| Formula | Space group | Theory | Sm 5d electron count per atom (filled states) | Band center ε_5d − EF of occupied Sm states [eV] | Zn 3d electron count per atom (filled states) | Band center ε_3d − EF of occupied Zn states [eV] |
|---|---|---|---|---|---|---|
| orthorhombic SmZn3 | Pnma | r²SCAN | 3.0 | -1.91 | 10 | -7.26 |